Computed values

## Ce4CmO10 (I4/mmm)
DFT-r2SCAN results
mn* parallel to the (001) plane: 2.8 m₀

## NaBaCrCl6 (P312)
r2SCAN+U+rVV10 results
mn* parallel to the (001) plane: 16 m₀
me* along c: 8.2 m₀

## Ba2TaVO6 (I4/mmm)
r2SCAN+U results
mn* parallel to the (001) plane: 0.48 m₀

## potassium hexafluoroniobate (P42/mcm)
DFT-r2SCAN results
mn* parallel to the (001) plane: 31 m₀

## Na2ScCO7P (P21/m)
DFT-r2SCAN results
electron m* (∥ a): 2.8 m₀
me* along b: 7.1 m₀

## C18H12N2O6 (P-1)
r2SCAN+rVV10 results
electron effective mass me* at 20° from a: 5.6 m₀
electron effective mass at 7° from the c axis: 20 m₀

## PuMgRbCl6 (P-31c)
r2SCAN+rVV10 results
mn* parallel to the (001) plane: 43 m₀

## TaPbRbO4 (P21/m)
DFT-r2SCAN results
electron m* (∥ a): 0.55 m₀
me* along b: 0.72 m₀

## CrCl3·6H2O (R-3c)
r2SCAN+U+rVV10 results
mn* parallel to the (001) plane: 23 m₀
me* along c: 14 m₀

## NdPrO2Br2 (P4mm)
r2SCAN+rVV10 results
mn* parallel to the (001) plane: 0.42 m₀
me* along c: 0.82 m₀

## TlRhS2O8 (C2/m)
DFT-r2SCAN results
me* along b: 0.72 m₀
electron effective mass along a direction 8° from [10−1]: 2.9 m₀
electron effective mass along a direction 7° from [101]: 17 m₀

## BiRbP2S6 (P21)
r2SCAN+rVV10 results
me* along b: 2.4 m₀
effective electron mass at 9° to the a* axis: 7.8 m₀
electron effective mass at 9° from the c axis: 21 m₀

## InBiSeS2 (P21/m)
r2SCAN+rVV10 results
electron effective mass along a direction 12° from [101]: 0.17 m₀
me* along b: 0.55 m₀
me* along [10−1]: 0.60 m₀

## SrBi2Se4 (R-3m)
r2SCAN+rVV10 results
mn* parallel to the (001) plane: 0.17 m₀
me* along c: 1.2 m₀

## C17H17ClIN3O (Cc)
r2SCAN+rVV10 results
electron effective mass at 4° from the c axis: 27 m₀

## La2O4 (C2/m)
DFT-r2SCAN results
me* along b: 0.49 m₀
electron effective mass at 19° from the c axis: 1.1 m₀
effective electron mass at 19° to the a* axis: 2.9 m₀